DFT results

Within GGA-PBEsol, LiHfIrSi (F-43m, No. 216) is found to have a ΔHf of -0.8 eV/atom.

Within r²SCAN, SrBi₂S₆ (P-31m, No. 162) (under uniaxial strain of +2% in the [1-100] direction) is found to have a ⟨ε⊥⟩ of -0.833 %.

CuGeAsTe (R3m, No. 160) was studied in GGA-PBEsol, where its Debye characteristic temperature from elastic data equals 209.3 K.

Nb₂Mo₂CN₂ (Imm2, No. 44) was studied in GGA-PBEsol (remark: without LO-TO splitting), where its maximum zone-center phonon frequency (no LO-TO splitting) equals 675 1/cm.